With DFT (PBEsol), we obtain for La₂InGaO₆ (space group P2₁/c, No. 14) an energy of mixing from LaInO3 and LaGaO3 in the Pnma structure of 14.52 meV/atom.